Simulation summary

gas-phase ligand exchange Al(CH3CH(CH3)O)(CH3)2 + GeH4 → AlH(CH3)2 + GeH3OCH(CH3)2 by ωB97X-D3(BJ) => r(Al–H) for the bond formed in the first product 1.59 Å, Mayer bond index for the Al-H bond formed in the first product 0.94, net atomic charge of Al in the first product by Hirshfeld partitioning 0.55 e, newly formed Ge–O bond distance in product 2 1.78 Å, Mayer bond order of the new Ge-O bond in the second product 0.99, Hirshfeld charge at the Ge center of the second product 0.37 e